Simulation summary

Task: estimate the LDA result for tetragonal InSn [P4/mmm] (remark: doubtful: it includes the strain energy of another functional's geometry).
Answer: ΔE_mix vs. I4/mmm In and I4/mmm Sn 6.282 meV/atom